| Formula | Space group | Case | Method | Remark | Electron affinity [eV] | measured |
|---|---|---|---|---|---|---|
| orthorhombic hafnium oxide (HfO₂) | Pca2₁ | (100) face, film 10.4 angstroms in thickness | DFT-PBE | - | 2.94 | HfO2 (phase not stated): electron affinity 2.7 eV |
| wurtzite zinc selenide | - | (101̄0) face, film 3.5 angstroms in thickness | DFT-PBEsol | - | 3.61 | ZnSe (F-43m): electron affinity 3.9 eV |
| β-silicon nitride | P6₃/m | (0001) face, film 5.8 angstroms in thickness | optB88-vdW | - | 4.14 | Si3N4 (amorphous): electron affinity 2 eV |
| Ga2AlAs2Sb | Imm2 | (010) surface, 8.3 Å film | HSEsol | - | 3.92 | - |
| tetragonal zirconium titanate (ZrTiO₄) | I4̄m2 | (100) face, film 3.9 angstroms in thickness | DFT-PBE | - | 3.64 | - |
| alpha-ytterbium dihydride | - | (110) face, film 8.9 angstroms in thickness | DFT-HSE06 | 4f levels left out | 1.52 | - |
| rhombohedral indium oxide | - | (0001) face, film 7.3 angstroms in thickness | HSE06@PBE | - | 4.90 | In2O3 (Ia-3): electron affinity 4.5 eV |
| orthorhombic bismuth selenochloride (BiSeCl) | Pnma | (010) face, film 6.2 angstroms in thickness | DFT-PBE | - | 4.26 | - |
| monoclinic zinc metastannate (ZnSnO₃) | C2/m | (100) face, film 6.3 angstroms in thickness | DFT-PBE | - | 5.61 | - |
| rock-salt barium selenide | - | (001) face, film 13.3 angstroms in thickness | r²SCAN+D3(BJ) | - | 2.12 | BaSe (cubic, Fm-3m): electron affinity 0.95 eV (298 K) |
| γ-copper(I) bromide | F4̄3m | (110) face, film 4.0 angstroms in thickness | DFT-r2SCAN | - | 2.98 | - |
| zinc-blende aluminum arsenide | F4̄3m | (110) face, film 10.1 angstroms in thickness | PBEsol+D3 | - | 4.51 | AlAs (F-43m): electron affinity 3.5 eV (300 K) |
| orthorhombic gold(III) sulfide (Au₂S₃) | Fdd2 | (010) face, film 10.8 angstroms in thickness | DFT-PBE | - | 4.90 | - |
| alpha-lithium gallate | - | (112̄0) face, film 7.3 angstroms in thickness | DFT-PBEsol | - | 3.37 | - |
| MnWO4 | P2/c | (001) surface, 5.0 Å film | DFT-PBEsol | - | 4.18 | - |
| rhombohedral InGaPSb | R3m | (112̄0) face, film 4.2 angstroms in thickness | PBE+D3 | - | 3.76 | - |
| cubic indium nitride (InN) | F4̄3m | (110) face, film 3.6 angstroms in thickness | DFT-PBE | - | 4.30 | InN (P63mc): electron affinity 5.8 eV (approximate value) |
| hexagonal cadmium sulfide (CdS) | P6₃/mmc | (101̄0) face, film 13.2 angstroms in thickness | DFT-PBEsol | - | 5.15 | CdS (P63mc): electron affinity 4.5 eV (approximate value) |
| bulk Janus 3R-MoSSe | - | 2D sheet, layer count 2 | DFT (LDA) | doubtful | 3.67 | - |
| monoclinic Sc₂In₃AlN₆ | C2/m | (010) face, film 9.6 angstroms in thickness | DFT-HSE06 | - | 3.17 | - |
| wurtzite magnesium telluride | - | (112̄0) face, film 4.6 angstroms in thickness | DFT-PBEsol | - | 3.06 | - |
| hexagonal AgCuGa₂O₄ | P6̄m2 | (112̄0) face, film 7.5 angstroms in thickness | DFT-PBEsol | - | 4.33 | - |
| Cd2Zn2SeTe3 | R3m | (11-20) surface, 6.7 Å film | DFT-PBE | - | 3.84 | - |
| NaLiGa2Te4 | I-4 | (100) surface, 6.8 Å film | DFT-r2SCAN | - | 3.71 | - |